First-principles data

| formula | space group | system | theory | remark | result |
|---|---|---|---|---|---|
| Mg2Sn2P3Sb | C2, no. 5 | - | DFT-HSE06 | - | Γ-point frequency of the computational cell's topmost phonon branch 352.2 cm^-1 |
| MnHgCl2 | C2/m | +1.6% biaxial strain in the (010) plane | SevenNet-0 (machine-learned potential) | doubtful: it relaxed to a cell whose proportions differ from the given one's by over 8% | Γ-point frequency of the computational cell's topmost phonon branch 234.4 cm^-1; ΔE vs. the undeformed cell 0.906 meV/atom; direction-averaged in-plane stress σip (positive for tension) 0.275 GPa |
| BaTaO3 | Pm-3m, no. 221 | - | DFT-r2SCAN | - | Γ-point frequency of the computational cell's topmost phonon branch 712.6 cm^-1; νH 0.283; longitudinal sound velocity vl (polycrystalline) 6.097 km/s; transverse sound velocity vt of the polycrystalline aggregate 3.355 km/s; elastic Debye temperature θD 464.9 K |
| Cs2MgICl3 | Immm, no. 71 | - | PBEsol+D3(BJ) | - | Γ-point frequency of the computational cell's topmost phonon branch 289.2 cm^-1 |
| Cs2Na2OI2 | I4/mmm, no. 139 | - | DFT-r2SCAN | - | Γ-point frequency of the computational cell's topmost phonon branch 296.8 cm^-1 |
| TiS2 | Cm, no. 8 | - | r2SCAN+D3(BJ) | - | Γ-point frequency of the computational cell's topmost phonon branch 409.4 cm^-1 |
| BaSrMnTeO6 | F-43m, no. 216 | - | DFT-HSE06 | not the ground state | Γ-point frequency of the computational cell's topmost phonon branch 744.0 cm^-1; maximum site-projected spin moment 4.405 μ_B |
| GaBiSe2 | C2/m, no. 12 | - | DFT-PBEsol | - | Γ-point frequency of the computational cell's topmost phonon branch 134.7 cm^-1 |
| RbCdCl2Br | P4/mmm, no. 123 | - | DFT-HSE06 | - | Γ-point frequency of the computational cell's topmost phonon branch 261.8 cm^-1 |
| sphalerite ZnSe | - | - | DFT-PBEsol | - | Γ-point frequency of the computational cell's topmost phonon branch 208.7 cm^-1 |
| Hf2NbAu | P4/mmm, no. 123 | - | PET-OMat-S (machine-learned potential) | - | Γ-point frequency of the computational cell's topmost phonon branch 183.5 cm^-1 |
| Lu2O2HF | R3m, no. 160 | - | PBE0-1/3 | - | Γ-point frequency of the computational cell's topmost phonon branch 1064 cm^-1; ΔE_mix vs. R-3m LuOH and R-3m LuOF 13.23 meV/atom |
| HfRuFeSi | Imm2, no. 44 | - | HISS | - | Γ-point frequency of the computational cell's topmost phonon branch 342.2 cm^-1 |
| KAgN2S6 | R3m, no. 160 | - | PET-OMat-S (machine-learned potential) | - | Γ-point frequency of the computational cell's topmost phonon branch 805.0 cm^-1 |
| Ba4S3Te | Pmmm | - | DFT-PBEsol | - | Γ-point frequency of the computational cell's topmost phonon branch 199.6 cm^-1 |
| BaSrI4 | R-3m, no. 166 | - | DFT-r2SCAN | - | Γ-point frequency of the computational cell's topmost phonon branch 94.16 cm^-1 |
| Sr2CdPAs | P2_1/m, no. 11 | - | DFT-r2SCAN | doubtful: a reported test of magnetic order or of stability may not show what is said of it | Γ-point frequency of the computational cell's topmost phonon branch 287.8 cm^-1 |
| BaSrLaNbO6 | Cm, no. 8 | - | DFT-r2SCAN | - | Γ-point frequency of the computational cell's topmost phonon branch 758.4 cm^-1 |
| Pb2SnSTe2 | Imm2 | - | PET-OMat-S (machine-learned potential) | - | Γ-point frequency of the computational cell's topmost phonon branch 152.9 cm^-1 |
| Ti2MoWS2Te6 | Cm, no. 8 | - | r2SCAN+rVV10 | - | Γ-point frequency of the computational cell's topmost phonon branch 360.8 cm^-1; ΔE_mix vs. P3m1 TiMoSTe3 and P3m1 TiWSTe3 -0.676 meV/atom |
| ThNBr | P4/nmm | - | DFT-r2SCAN | - | Γ-point frequency of the computational cell's topmost phonon branch 672.3 cm^-1 |
| SiO2 | I-4, no. 82 | - | DFT-r2SCAN | - | Γ-point frequency of the computational cell's topmost phonon branch 1190 cm^-1 |
| Bi2O2Te | I4/mmm, no. 139 | - | DFT-r2SCAN | - | Γ-point frequency of the computational cell's topmost phonon branch 475.4 cm^-1 |
| CaFeOS | P2_1, no. 4 | under biaxial strain of -1.2% in the (100) plane | DFT-HSE06 | - | Γ-point frequency of the computational cell's topmost phonon branch 591.6 cm^-1; maximum site-projected spin moment 3.312 μ_B; ΔE vs. the undeformed cell 2.298 meV/atom; direction-averaged in-plane stress σip (positive for tension) -1.714 GPa |
| BaMg2N2 | P-3m1, no. 164 | - | DFT-PBEsol | - | Γ-point frequency of the computational cell's topmost phonon branch 476.3 cm^-1 |
| Bi2As3P3S12 | Pm, no. 6 | - | PET-MAD-S 1.6+D3(BJ) (machine-learned potential) | - | Γ-point frequency of the computational cell's topmost phonon branch 466.5 cm^-1 |
| AlGaSb2O8 | P2, no. 3 | - | DFT-r2SCAN | - | Γ-point frequency of the computational cell's topmost phonon branch 794.2 cm^-1; ΔE_mix vs. P2/c AlSbO4 and P2/c GaSbO4 3.242 meV/atom |
| Mg2OS | I-42d, no. 122 | - | MACE-MPA-0 (machine-learned potential) | - | Γ-point frequency of the computational cell's topmost phonon branch 406.2 cm^-1 |
| Mn3PtC | P-4m2, no. 115 | at the lattice parameters of Mn3PtN | SevenNet-0 (machine-learned potential) | doubtful | Γ-point frequency of the computational cell's topmost phonon branch 550.8 cm^-1 |
| ScVO3 | R3c, no. 161 | - | DFT-r2SCAN | - | Γ-point frequency of the computational cell's topmost phonon branch 622.0 cm^-1; maximum site-projected spin moment 1.618 μ_B; ΔE_mix vs. R-3c V2O3 and R-3c Sc2O3 17.15 meV/atom |
| HgAlSI | P3m1, no. 156 | - | DFT-r2SCAN | - | Γ-point frequency of the computational cell's topmost phonon branch 448.3 cm^-1 |
| Na2SnZrSe2S2 | P2/m, no. 10 | - | DFT-r2SCAN | - | Γ-point frequency of the computational cell's topmost phonon branch 268.8 cm^-1; ΔE_mix vs. P2/m Na2SnZrSe4 and P2/m Na2SnZrS4 13.09 meV/atom |